Crystal & Case & Method & Remark & Result \\
\hline
non-crystalline In–Ga–Zn oxide with [In]:[Ga]:[Zn] = 2:3:1 & Ga atom (bonded to 5 O; 3.91 Å from the defect) at an O vacancy holding two H (charge +2; as one H on metal and a hydroxyl; the missing O was bonded to 1 In, 2 Ga and 1 Zn; nearest metals Ga at 1.8 Å, Ga at 2.3 Å, In at 2.4 Å, Zn at 2.8 Å and Ga at 3.4 Å) & r2SCAN & such values missed their lab check; a learned potential made the glass & quadrupole coupling C_Q of ⁷¹Ga -12.7 MHz; field-gradient asymmetry η 0.59 \\
amorphous gallium-zinc oxide (5:1 Ga:Zn) & Ga atom (bonded to 5 O at 1.84 to 2.03 Å), no defects, quench #4 & r2SCAN with semicore states & such values missed their lab check; a learned potential made the glass & quadrupole coupling C_Q of ⁷¹Ga -8.4 MHz \\
non-crystalline Ga2O3 & Ga atom (with a share of the trapped electrons; neighbours O at 1.90, 1.94 and 2.01 Å; H at 2.07 Å; nearest metal Ga at 2.49 Å; 1.44 Å from the defect) at an O vacancy holding one H (charge -1; as H on metal; the missing O was bonded to 3 Ga; nearest metals Ga at 1.4 Å, Ga at 1.7 Å, Ga at 2.1 Å, Ga at 3.1 Å and Ga at 3.5 Å) & HSE06 on r2SCAN geometries & such values missed their lab check; a learned potential made the glass; metals trap two of the electrons & quadrupole coupling C_Q of ⁷¹Ga -28.0 MHz; field-gradient asymmetry η 0.45 \\
amorphous indium-gallium oxide (1:5 In:Ga) & Ga atom (bonded to 4 O at 1.80 to 1.88 Å) (the lower in coupling of 2 such), no defects, quench #4 & LAK on r2SCAN geometries & such values missed their lab check; a learned potential made the glass & quadrupole coupling C_Q of ⁷¹Ga 14.2 MHz \\
non-crystalline In–Ga–Zn oxide with [In]:[Ga]:[Zn] = 1:4:1 & Ga atom (bonded to 4 O at 1.81 to 1.90 Å) (the highest in coupling of 3 such), no defects, quench #6 & LAK on r2SCAN geometries & such values missed their lab check; a learned potential made the glass & quadrupole coupling C_Q of ⁷¹Ga 15.3 MHz \\
amorphous indium-gallium oxide (1:1 In:Ga) & Ga atom (bonded to 5 O; 3.28 Å from the defect) at interstitial H (charge -1; as H on metal; nearest metals Ga at 1.7 Å, Ga at 2.0 Å, In at 3.1 Å, In at 3.1 Å and In at 3.3 Å) & r2SCAN & such values missed their lab check; a learned potential made the glass; usually not the lowest form at this charge & quadrupole coupling C_Q of ⁷¹Ga 10.9 MHz; field-gradient asymmetry η 0.61 \\
amorphous gallium-zinc oxide (2:1 Ga:Zn) & Ga atom (bonded to 4 O; 2.66 Å from the defect) at interstitial H (charge +1; as a hydroxyl; nearest metals Ga at 2.3 Å, Ga at 2.5 Å, Ga at 2.5 Å, Ga at 2.7 Å and Zn at 2.8 Å) & HSE06 on r2SCAN geometries & such values missed their lab check; a learned potential made the glass; includes a lasting rearrangement of the glass & quadrupole coupling C_Q of ⁷¹Ga 16.1 MHz \\
amorphous gallium-zinc oxide (1:1 Ga:Zn) & Ga atom (bonded to 4 O at 1.82 to 1.90 Å) (the lower in coupling of 2 such), no defects, quench #6 & LAK on r2SCAN geometries & such values missed their lab check; a learned potential made the glass & quadrupole coupling C_Q of ⁷¹Ga -13.7 MHz \\
a-InGaZnO4 obtained at a quenching rate of 3 K ps⁻¹ & Ga atom (bonded to 4 O; 3.92 Å from the defect) at an O vacancy holding one H (charge -1; as H on metal; the missing O was bonded to 2 In and 1 Zn; nearest metals In at 1.8 Å, In at 1.9 Å, Zn at 2.2 Å, Ga at 3.3 Å and Zn at 3.5 Å) & r2SCAN & such values missed their lab check; a learned potential made the glass; it may ionize in a larger cell; metals trap two of the electrons, and in HSE06 such forms are almost never as stable as charge +1 & quadrupole coupling C_Q of ⁷¹Ga 12.1 MHz; field-gradient asymmetry η 0.64 \\